First-principles data

[DFT-PBE] AlMo (P4/mmm, #123): average volume per atom = 15.4 Å3/atom
[DFT-PBEsol] RuPtPdNi (Pmmm, #47): calculated density = 14.32 g/cc, mean NN distance = 2.661 angstrom, a = 3.761 angstrom, b lattice parameter = 3.765 angstrom, unit cell dimension c = 3.778 angstrom, average Ru-site bond length (12 nearest neighbors) = 2.664 angstrom